Simulation summary

r2SCAN meta-GGA predicts that Ca3O4Zn [Pm-3m] has a theoretical band-gap energy of 1.75 eV. DFT (PBE) predicts that ZrO2 [P42/nmc] (-3% biaxial strain in the (001) plane) has a theoretical band-gap energy of 4.26 eV. In experiments on unstrained ZrO2 (tetragonal, P42/nmc), the band gap is 5.8 eV.